Formula; Symmetry; Case; Method; Remark; Result
Heusler TaRu2Al; Fm-3m; at 10 GPa; PET-OMat-S (machine-learned potential); -; average volume per atom 14.2 Å3/atom
PdNi2GeSi2; P4mm, No. 99; at a pressure of 4 GPa; DFT (PBE); -; average DOS within approximately ±0.4 eV of the Fermi level 0.288 states/eV per atom
Li2Si2O5; Ccc2; +1% biaxial strain in the (001) plane; DFT (PBEsol); doubtful; mh* (harmonic average over directions) 3.863 m0
Ge3Sn; P-4m2; +1.2% uniaxial strain along [110]; GFN1-xTB (tight binding); -; average volume per atom 26.2 Å3/atom